First-principles data

crystal	symmetry	case	method	result	observed
Th3C2N	P-3m1	-	anisotropic Eliashberg theory in PBEsol	superconducting temperature by anisotropic Eliashberg theory 10.4 K	-
TlAuCl4	C2/m	-	r2SCAN+rVV10	energy of formation -0.7 eV per atom	-
Ti6NbC	P-3m1	-	r²SCAN	energy of formation -0.2 eV per atom	-
Heusler AlPd2Sc	-	-	r²SCAN	net moment 0.0 μB per atom	-
BeTaB	P63/mmc	-	phonons alone in r2SCAN, at 300 K	mean free path of electrons at 300 K in r2SCAN 43.0 nm	-
AlInBi2Se5	R3m	-	optB86b-vdW	density 6.28 g/cm³; energy above competing phases 76 meV/atom	-
ZnNa2Br4	Pmn21	-	r2SCAN+rVV10	density 3.56 g/cm³; cohesive energy 2.83 eV/atom	-
AgLiO2	Pnma	-	a learned potential, which relaxed it where DFT didn't	volume, as a learned potential alone relaxes it 11.02 Å³ per atom; formation energy, as a learned potential alone relaxes it -0.778 eV per atom; energy above rivals, as a learned potential alone relaxes it 102 meV per atom	-
Ga5Te6Cl3	Pm	-	r2SCAN+rVV10	net moment 0.0 μB per atom	-
calcite-type InBO3	R-3c	temperature: 300, bands: hse06, carriers: holes, doping: 19	strained cells' levels (r2SCAN, without spin-orbit coupling)	holes' deformation potential 1.2 eV	-
HgMgBa	P4/nmm	-	isotropic Eliashberg theory in PBEsol	superconducting temperature by isotropic Eliashberg theory 0.3 K	-
MgLiN	F-43m	-	rev-vdW-DF2	density 2.43 g/cm³	MgLiN (antifluorite type): density 2.41 g/cm³